La₃RhAg [Cmcm, orthorhombic] / DFT (r2SCAN) / reflectivity (450 nm) 47 % / reflectivity (550 nm) 52 % / reflectivity (633 nm) 59 % / reflectivity (650 nm) 59 %
Ce₃PuO₄Cl₄ [P4mm, tetragonal] / r2SCAN+U / local magnetic moment on Pu 4.39 Bohr magnetons
CaLa₆Se₈ [Fm3̄m, cubic] / r2SCAN+rVV10 / mean atoms-in-molecules (AIM) charge on Ca 1.47 e / mean atoms-in-molecules (AIM) charge on La 1.65 e / mean atoms-in-molecules (AIM) charge on Se -1.42 e
CaMg₂Ag₄Zn [R3̄m, rhombohedral] / DFT (r2SCAN) / perceptual lightness L* 87 / color coordinate a* 10 / yellowness (b*) 3 / chroma C* 10
LaRhZnIn3 [Pmma] / DFT (r2SCAN) / bare conduction-electron plasma energy Ep 3.72 eV / lowest bare plasma energy over all polarisations 3.33 eV / lowest plasmon frequency 12.72 eV / plasmonic figure of merit −ε′/ε″ at 633 nm 0.02 / solar absorptance of an opaque sample 44 % / daylight transmission at 10 nm thickness 19 %
Mn₅S₈ [C2/m, monoclinic] / DFT (r2SCAN) / net spin moment 0.69 μB/atom
BaGaAlTe₄ [P4/nbm, tetragonal] / r2SCAN+rVV10 / incompressibility 26 GPa
Chevrel-phase PuMo₆Se₈ / hybrid DFT (HSE06) / calculated band gap Eg 0.00 eV
ScPt2Zn2 [P21/m] / DFT (r2SCAN) / number of 3d electrons per scandium atom in filled states 2.0 / EF-referenced center of mass of the occupied Sc 3d partial DOS -2.81 eV / number of 5d electrons per platinum atom in filled states 9.2 / EF-referenced center of mass of the occupied Pt 5d partial DOS -3.47 eV / number of 3d electrons per zinc atom in filled states 10 / EF-referenced center of mass of the occupied Zn 3d partial DOS -7.56 eV
olivine LiCoAsO₄ / r2SCAN+U / antiferromagnetic-to-paramagnetic transition temperature 28 K / magnetic transition temperature (MFA) 43 K / Weiss constant θ -56 K / magnon bandwidth W 9.0 meV / maximum magnon velocity 3.0 km/s / slowest spin-wave velocity vsw 2.2 km/s
KTbCu₂F₈ [I422, tetragonal] / hybrid DFT (HSE06) (remark: 4f levels left out) / calculated minimum direct band gap 5.64 eV
CuZn₂Ta₂O₈ [C2/c, monoclinic] / DFT (r2SCAN) / electron effective mass for density of states calculations 1.8 m₀ / conduction band effective density of states Nc at 300 K 6.2e+19 cm^-3 / energy distance to the next-lowest conduction band with the same spin orientation 0.13 eV / opposite-spin CB edge relative to the overall CB minimum 2.60 eV / effective mass of holes 12 m₀ / hole DOS mass mdh 6.0 m₀
Rb₂SrNpS₄ [P2/m, monoclinic] / r2SCAN+rVV10 / electron effective mass for density of states calculations 8.2 m₀ / conduction band effective density of states Nc at 300 K 5.9e+20 cm^-3 / energy distance to the next-lowest conduction band with the same spin orientation 0.00 eV / opposite-spin CB edge relative to the overall CB minimum 0.96 eV / effective mass of holes 2.4 m₀ / hole DOS mass mdh 2.7 m₀
C₁₇H₁₄Cl₂O₄ [P1̄, triclinic] / r2SCAN+rVV10 / energy separation between the two highest valence bands 0.00 eV
Na3Pr2TmSe6 [C2/m] / r2SCAN+rVV10 / E_form -1.95 eV/atom
AgHf₄N₃ [R3̄m, rhombohedral] / DFT (r2SCAN) / number of 4d electrons per silver atom in filled states 9.7 / EF-referenced center of mass of the occupied Ag 4d partial DOS -4.95 eV / number of 5d electrons per hafnium atom in filled states 2.6 / EF-referenced center of mass of the occupied Hf 5d partial DOS -3.75 eV / number of 2p electrons per nitrogen atom in filled states 4.1 / EF-referenced center of mass of the occupied N 2p partial DOS -5.95 eV
VCrFe₁₄ [Cmmm, orthorhombic] / DFT (r2SCAN) / Drude plasma energy ħΩ_p 4.21 eV / root mean square (RMS) electron velocity on the Fermi surface 4.34 ×10⁵ m/s / interconnect figure of merit ρλ 13.5 ×10⁻¹⁶ Ω m² / minimum plasma frequency 3.87 eV / ωp,max 4.49 eV / resistivity–mean free path product along the best axis 12.1 ×10⁻¹⁶ Ω m²
Sr₂Au₂Sn₃ [Cmcm, orthorhombic] / DFT (r2SCAN) / number of 5d electrons per gold atom in filled states 9.7 / EF-referenced center of mass of the occupied Au 5d partial DOS -4.51 eV / number of 5s electrons per tin atom in filled states 1.6 / EF-referenced center of mass of the occupied Sn 5s partial DOS -7.37 eV / number of 5p electrons per tin atom in filled states 3.3 / EF-referenced center of mass of the occupied Sn 5p partial DOS -2.43 eV
Ti4O3N [Pm-3m] / DFT (r2SCAN) / optical absorption per unit volume of a small spherical particle in water between 400 and 700 nm 28 μm²/μm³ / optical absorption per unit volume of a small spherical particle in water between 700 and 1350 nm 2.5 μm²/μm³
BaMg₄Al [Pmma, orthorhombic] / DFT (r2SCAN) / real relative permittivity (n² − k²) at 633 nm -12 / imaginary permittivity ε″ at 633 nm 29
Rb₃Sr₂CaCl₉ [P3̄m1, trigonal] / r2SCAN + spin-orbit coupling / r2SCAN gap with SOC 5.50 eV
Cu₃TaTeSe₃ [R3m, rhombohedral] / hybrid DFT (HSE06) / calculated minimum direct band gap 2.78 eV / calculated Eg^SOC 2.07 eV / calculated minimum direct band gap with spin-orbit coupling 2.76 eV
MgNiZn₁₁ [C2/m, monoclinic] / DFT (r2SCAN) / Ni 3d contribution to N(EF) in states per eV per Ni atom 0.45 / Zn 3d contribution to N(EF) in states per eV per Zn atom 0.008
Bi₃B₆O₁₄ [P1, triclinic] / hybrid DFT (HSE06) / size of the largest magnetic moment inside any oxygen atomic sphere 0.20 Bohr magnetons
ZrNb₃O₆ [R3̄, rhombohedral] / r2SCAN shifted to the HSE06 gap / calculated absorption onset relative to the band gap 0.25 eV / direct optical absorption onset E_onset at 10 μm⁻¹ 2.88 eV / α at 589 nm (direct transitions only) 0.00 per μm / ideal solar cell efficiency η (thickness L = 0.5 μm, direct absorption) 16.1 %
La₁₁Ag₉Au₄ [Cmmm, orthorhombic] / DFT (r2SCAN) / La 5d contribution to N(EF) in states per eV per La atom 1.13 / La 4f contribution to N(EF) in states per eV per La atom 0.13 / Ag 4d contribution to N(EF) in states per eV per Ag atom 0.060 / Au 5d contribution to N(EF) in states per eV per Au atom 0.054
Ti₉Zn₂Al [P4/mmm, tetragonal] / DFT (r2SCAN) / number of 3d electrons per titanium atom in filled states 3.0 / EF-referenced center of mass of the occupied Ti 3d partial DOS -1.16 eV / number of 3d electrons per zinc atom in filled states 9.9 / EF-referenced center of mass of the occupied Zn 3d partial DOS -6.97 eV / number of 3p electrons per aluminum atom in filled states 2.7 / EF-referenced center of mass of the occupied Al 3p partial DOS -2.40 eV
CuScSnS₃ [Pnma, orthorhombic] / DFT (r2SCAN) / calculated minimum direct band gap with spin-orbit coupling 1.43 eV
MgAu₇ [I4/mmm, tetragonal] / DFT (r2SCAN) / reflectivity (450 nm) 45 % / reflectivity (550 nm) 68 % / reflectivity (633 nm) 87 % / reflectivity (650 nm) 87 %
C₆H₆F₄N₄O₈ [P2₁/c, monoclinic] / r2SCAN+rVV10 / energy separation between the two highest valence bands 0.00 eV
C₃H₇NS [P2₁2₁2₁, orthorhombic] / r2SCAN+rVV10 / 44 component of the elastic stiffness tensor in Voigt notation 2.4 GPa / 55 component of the elastic stiffness tensor in Voigt notation 6.8 GPa / 66 component of the elastic stiffness tensor in Voigt notation 10.0 GPa
HfTiAs [P4/nmm, tetragonal] / DFT (r2SCAN) / mean atoms-in-molecules (AIM) charge on Hf 1.22 e / mean atoms-in-molecules (AIM) charge on Ti 0.74 e / mean atoms-in-molecules (AIM) charge on As -1.96 e